harmonic transition-state theory on rev-vdW-DF2 run on the reaction HCOOH* → COOH* + H* on Ru(10-15) precovered with 2.4 Me-amd per nm², 1.69 nm² cell, Me-amd: N,N'-dimethylacetamidinate (remark: this method missed its lab check on clean surfaces' barriers; any barrier to entering the layer is left out; no saddle, as the path falls straight to the products) finished: log10 of the reaction probability per collision from the gas (300 °C, if the layer doesn't block it) = 0.0